First-principles data

VPd (P4/nmm), (001) surface, 17.8 Å film / DFT (LDA) / density of states within about 0.2 eV of the Fermi level 1.281 states/eV per atom
(110) GaZnSc2 surface (Fm-3m), 11.7 Å film / WC / density of states within about 0.2 eV of the Fermi level 0.992 states/eV per atom
GaRh2YSi (P4/nmm) / r²SCAN+SOC / density of states within about 0.2 eV of the Fermi level 0.581 states/eV per atom
(101) Au4NiY5 surface (P4/mmm), 10.3 Å film / r²SCAN+rVV10 / density of states within about 0.2 eV of the Fermi level 0.618 states/eV per atom
(110) NiPt2Co2Fe5 surface (P4mm), 3.8 Å film / DFT-r2SCAN / density of states within about 0.2 eV of the Fermi level 0.743 states/eV per atom / spin polarisation near the Fermi level -54.33 % / largest spin moment on one atom 3.437 μB
(100) NiTaP surface (Pnma), 9.1 Å film / DFT-HSE06 / density of states within about 0.2 eV of the Fermi level 0.373 states/eV per atom
In2La3 (Immm) / DFT-HSE06 / density of states within about 0.2 eV of the Fermi level 0.621 states/eV per atom
Ba5Sr4Mg (P4/mmm), (110) surface, 12.3 Å film / DFT (LDA) (remark: doubtful) / density of states within about 0.2 eV of the Fermi level 1.534 states/eV per atom